Within r2SCAN+rVV10, potassium trichlorostannate (KSnCl$_3$) (No. 161) is found to have an energy separation ΔE to the next valence band of 0.61 eV.
K$_3$LaCl$_6$ (No. 14) was studied in r2SCAN+rVV10, where its energy separation ΔE to the next valence band equals 0.00 eV.
Within r²SCAN, thallium metaphosphate (TlPO$_3$) (No. 14) is found to have an energy separation ΔE to the next valence band of 0.00 eV.
C$_{15}$H$_{20}$Cl$_2$NRh (No. 11) was studied in r2SCAN+rVV10, where its energy separation ΔE to the next valence band equals 0.00 eV.
TlBiMg$_2$O$_6$ (No. 146) was studied in r²SCAN, where its energy separation ΔE to the next valence band equals 0.00 eV.
Within r2SCAN+rVV10, RbNaAgP (P21/m) is found to have an energy separation ΔE to the next valence band of 0.00 eV.
Ga8As7P (F-43m) was studied in r²SCAN, where its energy separation ΔE to the next valence band equals 0.00 eV.
Pb$_2$RhF$_7$ (No. 14) was studied in r²SCAN, where its energy separation ΔE to the next valence band equals 0.00 eV.
Within r²SCAN, GeO2 (P1) is found to have an energy separation ΔE to the next valence band of 0.02 eV.
Cs$_5$PS$_4$Cl$_2$ (No. 38) was studied in r2SCAN+rVV10, where its energy separation ΔE to the next valence band equals 0.00 eV.
Within r2SCAN+rVV10, C$_{15}$H$_{12}$N$_4$S (No. 2) is found to have an energy separation ΔE to the next valence band of 0.01 eV.
SrSn2Cl6·5H2O (C2/c) was studied in r2SCAN+rVV10, where its energy separation ΔE to the next valence band equals 0.00 eV.
Within r²SCAN, Y4N2Te2S (C2/m) is found to have an energy separation ΔE to the next valence band of 0.44 eV.
Tl$_2$ScF$_5$ (No. 15) was studied in r²SCAN, where its energy separation ΔE to the next valence band equals 0.00 eV.
Within r2SCAN+rVV10, Rb6OSI2 (Fm-3m) is found to have an energy separation ΔE to the next valence band of 0.00 eV.
Within r2SCAN+rVV10, K$_3$Sm$_2$YSe$_6$ (No. 12) is found to have an energy separation ΔE to the next valence band of 0.00 eV.
Within r2SCAN+rVV10, AgLaP₂Se₆ (P-31c) is found to have an energy separation ΔE to the next valence band of 0.00 eV.
CaLa2S4 (Pnma) was studied in r2SCAN+rVV10, where its energy separation ΔE to the next valence band equals 0.00 eV.
Within r2SCAN+rVV10, BaCuSiTe$_3$ (No. 7) is found to have an energy separation ΔE to the next valence band of 0.00 eV.
SrSbO$_2$F (No. 11) was studied in r²SCAN, where its energy separation ΔE to the next valence band equals 1.42 eV.
Within r²SCAN, SiC (P42/mnm) is found to have an energy separation ΔE to the next valence band of 0.00 eV.
Rb$_2$PtClF$_3$ (No. 38) was studied in r²SCAN, where its energy separation ΔE to the next valence band equals 0.21 eV.
Within r2SCAN+rVV10, C$_5$H$_{12}$N$_2$O$_3$ (No. 13) is found to have an energy separation ΔE to the next valence band of 0.00 eV.
Sr$_2$ZrO$_2$S$_2$ (No. 139) was studied in r²SCAN, where its energy separation ΔE to the next valence band equals 0.00 eV.